Calculated properties

intralayer B interstitial in free-standing monolayer 1T-HfS2 / r2SCAN+rVV10 (remark: depends on the cell's size; a carrier spreads over the cell; not checked against measurements) / binding energy of the free neutral atom to the sheet (positive if bound) 3.07 eV